SnB2VO6 [R-3, No. 148], -1.6% uniaxial strain along [0001]
functional: DFT-HSE06
total magnetic moment per atom: 0.10 μB/atom

Mn6BSi2 [P-62m], spins alternating (0001) planes
functional: DFT-PBEsol
total magnetic moment per atom: 0.80 μB/atom